Calculations on a neutral Li interstitial in Li3Mg3Ag2 (Amm2) (32-atom cell) with DFT-PBEsol yield an average DOS within approximately ±0.4 eV of the Fermi level of 0.348 states/eV per atom.
With HSE06+D3(BJ), we obtain for villiaumite (sodium fluoride) a calculated VBM–CBM gap of 8.50 eV. As measured, NaF (Fm-3m) has a band gap of 11.6 eV (NaCl structure).
With GFN1-xTB (tight binding), we obtain for Ga_W (site 2 of 2) in MoW2NbSe8 (Pmm2, #25) (1 in every 4 substituted) an average DOS within approximately ±0.4 eV of the Fermi level of 0.493 states/eV per atom.
Calculations on V_Zn⁰ in zinc tin diarsenide (P3m1, #156) (36-atom supercell, referenced to the pure elements) with PET-OMat-S (machine-learned potential) yield a formation enthalpy of 2.07 eV.
Calculations on a 2D sheet of hafnium chloronitride (R-3m, #166) (layer count 1) with vdW-DF-C09 yield a calculated VBM–CBM gap of 2.25 eV. Measurements on bulk HfNCl (β, R-3m) find a band gap of 3.5 eV (indirect, approximate).
With DFT-PBEsol, we obtain for a 2D sheet of Pb2SeSO6 (remark: doubtful) a m_e* of 0.85 mₑ.
Calculations on TiZr2N3(110) (I4/mmm, #139) (4.5 Å thick film) with DFT-PBE yield a mean distance to the closest neighbouring atom of 2.163 Å, a slab thickness between the outermost nuclei of 2.314 Å and a shortest interatomic distance of 2.099 Å.
With DFT-PBE, we obtain for V_Ge⁰ (next to 3 Ge and 1 Si) in Ge2SiC (P3m1, #156) (32-atom supercell, referenced to the pure elements) (remark: doubtful: it includes the strain energy of another functional's geometry) a formation enthalpy of -2.22 eV.
With DFT-PBE, we obtain for V_S⁰ in MnRb2S2 (Ibam, #72) (30-atom supercell, referenced to the pure elements) (remark: not the ground state) a formation enthalpy of 4.01 eV.
With DFT-PBE, we obtain for the (110) surface of Co (Fm-3m) (12.4 Å film) a vacuum work function of 4.41 eV. Measurements on Co (fcc, Fm-3m) find a work function of 5 eV.
With DFT-PBEsol, we obtain for Se_As (next to 6 Na and 3 Sr) in SrNaAs (P-62m, #189) (1 in every 9 substituted) (remark: doubtful) a total magnetic moment per cell of 0.362 μB and a largest atomic spin magnetic moment of 0.008 μB.
With DFT-HSE06, we obtain for MgAgAs-type PtTiGe(110) (10.5 Å thick film) a calculated VBM–CBM gap of 0.39 eV.
With DFT-r2SCAN, we obtain for Sc_Y⁰ in ScYN2 (P4/mmm, #123) (cell size N_atoms = 32) an average outward displacement of the defect's nearest neighbors of -0.059 Å and a largest displacement of a host atom of 0.059 Å.
Calculations on Se_S⁰ in ZnCdSSe (P3m1, #156) (36-atom supercell, referenced to the pure elements) with DFT-PBE yield a formation enthalpy of 0.02 eV.
Calculations on AlInScN3(11-20) (P3m1, #156) (4.7 Å thick film) with DFT-PBE yield a mean distance to the closest neighbouring atom of 2.082 Å, a slab thickness between the outermost nuclei of 3.587 Å and a shortest interatomic distance of 1.933 Å.
Calculations on Al4PAs3(010) (Cm, #8) (6.0 Å thick film) with PBE0@PBE yield an ionization potential (IP) of 6.34 eV.